Simulation summary

Formula  Space group  Method  Average electron effective mass [m_0]
RbNaS  P4/nmm  RPBE  0.29